Simulation summary

| Formula | System | Theory | C_Q(⁶⁹Ga) [MHz] | Spin-up minus spin-down electron count in the atom's Voronoi cell [electrons] |
|---|---|---|---|---|
| α-GaN | Au_Ga, charge -1, spin 1/2, about C3v symmetry, nucleus: Ga with 4 N at 1.95 to 1.96 Å, 5.15 Å from the atom with the most spin | r²SCAN on HSE06 geometries | 0.46 | 0.004 |